Calculated properties

At the r2SCAN+rVV10 level, SrGeP2 (I-42d, tetragonal) shows a calculated minimum direct energy gap of 1.47 eV.